Compound  Space group  Functional  Remark  ΔHf [eV/atom]
In2Ga2Al3N7  R3m  DFT-HSE06  -  -0.7
La₃Al₃Ga  Imm2, #44  PET-MAD-S 1.6 (machine-learned potential)  doubtful: it relaxed to a cell whose proportions differ from the given one's by over 8%  -0.5
TiAg₂  P6/mmm, #191  OFR2  doubtful: it includes the strain energy of another functional's geometry  0.1
SrAu₂Zn₂  P4/nmm, #129  TM  doubtful: it includes the strain energy of another functional's geometry  -0.4
NbNi2  Cmcm  DFT-PBEsol  -  -0.3
Al₆Te₅Se₃  Pm, #6  SG4  doubtful: it includes the strain energy of another functional's geometry  -0.4
Zr₂AuB₂  Cmmm, #65  optB88-vdW  doubtful: it includes the strain energy of another functional's geometry  -0.8
La₂Al₂PbGe₃  P3m1, #156  OFR2  doubtful: it includes the strain energy of another functional's geometry  -0.5
Ru₄CoIr₇  C2, #5  DFT-r2SCAN  doubtful: a missing or small moment may come from starting with too little spin, or none  0.0
Pb₃Sn₂Se₂Te₃  C2/m, #12  PET-OMAD-S (machine-learned potential)  -  -0.4
YPdAuZn5  C2/m  DFT-r2SCAN  doubtful: it includes the strain energy of another functional's geometry  -0.4
WMoTe₄  Pmn2₁, #31  r²SCAN+D3(BJ)  -  -0.2
Nb₂Mo₆C₃N₅  P3m1, #156  vdW-DF3-opt1  doubtful: it includes the strain energy of another functional's geometry  -0.6
TiTa₂Ru₄Al  P4/mmm, #123  DFT-PBEsol  -  -0.6
Be₄Sn₄P₄BiSb₃  P1, #1  DFT-PBEsol  -  -0.1
Ti₆Sn₂O  Fm3̄m, #225  SevenNet-l3i5 (machine-learned potential)  -  -1.0